Nb(110) with 0.8 F per nm² on its terrace, etch step *NbF4 + *F → NbF5(g) (the Nb is an adatom, and takes F from the terrace), 1.23 nm² cell
functional: rev-vdW-DF2//r2SCAN+rVV10
remark: not checked against measurements; a higher saddle may lie on the way; the product is barely a minimum
reverse barrier from the adsorbed products: 0.00 eV

α-cristobalite SiO2(101) with 4.9 ≡Si-OH per nm² (one OH per surface Si bearing it), etch step (*NH)(*O)2SiF + HF(g) + NH3(g) → (*O)2SiF2···*NH2 + NH3(g) (HF adding across the Si-N back bond, with NH3 as the proton's relay; NH in place of one of the site's O neighbours), surface unit cell of 1.63 nm²
functional: RPBE//r2SCAN+rVV10
remark: r2SCAN+rVV10 missed its lab check on barriers; a higher saddle may lie on the way; the saddle covers only a later part of the step; the saddle covers only part of the step
reverse barrier from the adsorbed products: 0.25 eV

clean GaP(110), etch step *GaCl + HCl(g) → *GaCl-Cl + H (on 1 P), where Cl is shared with Ga (HCl splitting its H-Cl bond; once the site has reacted with 1 HCl), surface unit cell of 1.25 nm²
functional: ωB97M-V//r2SCAN+rVV10
remark: not checked against measurements; a higher saddle may lie on the way; the saddle covers only a later part of the step; the saddle covers only part of the step
activation energy of the reverse reaction: 0.04 eV

(110)-oriented silicon in which every top surface atom carries one H atom, etch step (*Si)Si(OH)3 + H2O2(g) → *Si(OH) + Si(OH)4(g) (H2O2 breaking the last Si-Si back bond; once the site has reacted with 2 H2O), 1.25 nm² supercell
functional: rev-vdW-DF2//r2SCAN+rVV10
remark: r2SCAN+rVV10 missed its lab check on barriers; a lower path may exist; may include the relief of strain in an etched pit
reverse barrier from the adsorbed products: 7.40 eV

H-terminated AlN(0001), reaction Ga(C2H5)3(g) + H* → Ga(C2H5)2* + C2H6(g) (exchange with a surface group; the molecule's C atom bonds to the surface group's H atom, and the rest of the molecule stays on the surface) at a surface Al atom, 0.75 ML H coverage, 1.00 nm² surface cell
functional: HSE06-D3(BJ)//r2SCAN+rVV10
remark: not checked against measurements; a higher saddle may lie on the way; a lower path may exist; other bonds change too; the saddle covers only a later part of the step; the saddle covers only part of the step
reverse barrier from the adsorbed products: 2.29 eV

otherwise clean Ge(001)-2×1 with its in-plane lattice constant strained by −1.5%, reaction BH2* → BH* + H* (decomposition of an adsorbed fragment; the group's H moves to a surface Ge atom that is three or more bonds from its site, and its B atom bonds to a surface Ge atom that is two bonds from its site) at the two atoms of one dimer (Ge-BH2 and Ge-H), surface cell area 2.48 nm²
functional: HSE06-D3(BJ)//r2SCAN+rVV10
remark: r2SCAN+rVV10 missed its lab check on barriers; a state with two lone dangling bonds may have a lower, spin-polarized form; the surface rearranged as it relaxed
activation energy of the reverse reaction: 1.49 eV

regular silicon–oxygen bond near the interface of SiO2 on the polar faces of Al0.25Ga0.75N, 1.6 Å into the amorphous SiO2 from interface 1, the metal face, (0001), of Al0.25Ga0.75N against SiO2, total charge 0, reaction: Si-O + H2O → Si-OH + H-O
functional: HISS
remark: one path at one site in one model; may include a change elsewhere in the stack; not checked against measurements
reverse reaction barrier: 3.13 eV

aminated monoclinic HfO2(001) with bridging NH2 and OH densities of 3.8 and 3.8 nm⁻², etch step *Hf + *OH + HF(g) → *Hf-F + H2O(g) (HF turning OH into H2O), surface unit cell of 1.06 nm²
functional: ωB97M-V//r2SCAN+rVV10
remark: not checked against measurements; other bonds change too; the path doesn't form the gaseous product; the surface is metastable, as it has a lower form
reverse barrier from the adsorbed products: 0.42 eV

clean (0001) surface of Co, reaction Cu(acac)2 → Cu(acac)* + acac* (dissociative adsorption), surface cell area 0.84 nm²
functional: r2SCAN+rVV10
remark: this method missed its lab check on barriers; a barrierless path may exist; a higher saddle may lie on the way; crowded by its periodic images; the saddle covers only a later part of the step; the saddle covers only part of the step
activation energy of the reverse reaction: 0.63 eV

threefold-coordinated Ga with a dangling bond, bonded to two As and one O, near the interface of Al2O3 on the Ga-terminated GaAs(001) surface, 0.8 Å into the GaAs from interface 1, the upper cation-terminated (001) face of GaAs against Al2O3, total charge 0, reaction: among the atoms of Ga-H + H′2, a step that breaks Al-H and H-H and forms Ga-H and H-H
functional: DFT (r2SCAN)
remark: one path at one site in one model; a more direct path may be much lower; a doubtful saddle; no saddle lies above both ends; not checked against measurements
reverse reaction barrier: 1.02 eV

β-Si3N4(0001) with 6.0 × 10^14 cm⁻² NH2 and 6.0 × 10^14 cm⁻² NH, etch step (*N)2(*NH)Si(NH2) + HCl(g) → (*N)2(*NH)SiCl + NH3(g) (HCl replacing NH2), surface unit cell of 1.50 nm²
functional: ωB97M-V//r2SCAN+rVV10
remark: r2SCAN+rVV10 missed its lab check on barriers; a higher saddle may lie on the way; the saddle covers only a later part of the step; the saddle covers only part of the step
reverse barrier from the adsorbed products: 1.52 eV

SiO2/Si(110) interface, Si dangling bond (backed by three Si, a centre of the Pb family) near the interface, 0.9 Å into the Si from interface 1, total charge 0, reaction: Si• + NH3 → Si-NH2 + H
functional: hybrid DFT (HSE06)
remark: one path at one site in one model; the bonds that change differ from those named; the released atom ends up bonded, not free; the products have a lower arrangement; not checked against measurements
reverse reaction barrier: 0.28 eV

an In dangling bond (backed by two As and one O) near the interface of Al2O3 on In-terminated InAs(001), 0.7 Å into the InAs from interface 2, the lower cation-terminated (001) face of InAs against Al2O3, total charge 0, reaction: In• + H2O → In-OH + H
functional: r2SCAN+rVV10
remark: one path at one site in one model; the released atom ends up bonded, not free; the products have a lower arrangement; not checked against measurements
reverse reaction barrier: 0.07 eV

O vacancy near the interface of SiO2 on Si0.5Ge0.5(001) strained to Si, 5.7 Å into the amorphous SiO2 from interface 1, total charge 0, reaction: Si-Si + H2 → Si-H + H-Si
functional: HISS
remark: one path at one site in one model; not checked against measurements
reverse reaction barrier: 4.00 eV

clean InP(110), reaction In(CH3)3(g) → In(CH3)2* + CH3* (dissociative adsorption; In(CH3)2 goes to the P atom and CH3 to the In atom) at two top atoms that face each other across a trough (bare In and bare P), 1.47 nm² cell
functional: rev-vdW-DF2//r2SCAN+rVV10
remark: r2SCAN+rVV10 missed its lab check on barriers; a barrierless path may exist; a higher saddle may lie on the way; a lower path may exist; the saddle covers only a later part of the step; the saddle covers only part of the step; the saddle may be that of another motion
activation barrier for the reverse reaction: 0.08 eV

fluorinated rutile TiO2(110), with 5.2 terminal F and 5.2 bridging F per nm², etch step *TiF + *O + HF(g) + H2O(g) → *TiF-F + *O-H + H2O(g) (HF splitting its H-F bond over TiF and O, with H2O as the proton's relay), 1.15 nm² cell
functional: ωB97M-V//r2SCAN+rVV10
remark: not checked against measurements; a higher saddle may lie on the way; sensitive to the slab's thickness; the product is barely a minimum; the saddle covers only a later part of the step; the saddle covers only part of the step; the surface is metastable, as it has a lower form
reverse barrier from the adsorbed products: 0.06 eV